{"compound": "monoclinic HfO2", "space_group": "P21/c", "system": "Hg on Hf's site, net spin 1 μB at charge -1 and 0 μB at charge -2", "method": "DFT-r2SCAN", "remark": "the host also self-traps holes; such energies were too low in their lab check", "vertical emission energy for radiative hole capture at charge state -2 [eV]": 0.29, "vertical optical ionization energy, hole to the valence band, initial charge state -1 [eV]": 1.74}
{"compound": "beta-Si3N4", "space_group": "P63/m", "system": "N on Si's site, net spin 1 μB at charge 0 and 0 μB at charge -1, in a metastable form at charge 0", "method": "DFT-HSE06", "remark": "such energies were too low in their lab check", "vertical luminescence energy for conduction-band electron capture, initial defect charge 0 [eV]": 3.17, "vertical absorption energy for exciting an electron from the defect at charge -1 to the conduction band [eV]": 4.90, "vertical emission energy for radiative hole capture at charge state -1 [eV]": 0.87, "vertical optical ionization energy, hole to the valence band, initial charge state 0 [eV]": 2.60}